Calculated properties

1. glassy Al$_{16.3}$Hf$_{9.3}$Y$_{6.3}$Ti$_{5.2}$O$_{62.9}$: r2SCAN (remark: a learned potential made the glass) zero-frequency dielectric constant 14.736
2. amorphous Al46Pb23Ge16Zr15 oxide: r2SCAN (remark: a learned potential made the glass) zero-frequency dielectric constant 13.684
3. (SnO2)0.701(Al2O3)0.175(Ga2O3)0.065(In2O3)0.058 glass: r2SCAN (remark: a learned potential made the glass) zero-frequency dielectric constant 13.403
4. glassy BCN:H (60 at.% B, 17 at.% C, 15 at.% N and 8 at.% H, 2.468 g/cm3): r2SCAN (remark: a learned potential made the glass) zero-frequency dielectric constant 10.675
5. amorphous Si66Al26La8 oxynitride with 56% N: r2SCAN (remark: a learned potential made the glass) zero-frequency dielectric constant 9.425
6. glassy AsSe (atomic ratio As:Se = 45:55): r2SCAN (remark: a learned potential made the glass) zero-frequency dielectric constant 11.758
7. glassy GeSeS (atomic ratio Ge:Se:S = 39:33:28): r2SCAN (remark: a learned potential made the glass) zero-frequency dielectric constant 11.007
8. amorphous Si69Al31 oxynitride with 7% N: r2SCAN (remark: a learned potential made the glass) zero-frequency dielectric constant 5.069